First-principles data

| compound | symmetry | system | functional | remark | result |
|---|---|---|---|---|---|
| Pd2NCl | P-6m2 | on the lattice of Cu2NCl | DFT (r2SCAN) | - | calculated bandgap energy 0.00 eV |
| YFe4Cu3O12 | Im-3 | spins tetrahedral | AM05 | - | net spin moment 0.00 μB per atom |
| C4H12Br6O4Ta2 | P-1 | - | DFT (PBEsol) | doubtful: it includes the strain energy of another functional's geometry | formation energy from the elements -0.84 eV atom⁻¹ |
| CuAg3Cd2Ge2S2Te6 | P1 | at 8 GPa | DFT (PBEsol) | doubtful: this method may have relaxed the cell to another structure than the given one | volume per atom 21.9 Å^3/atom |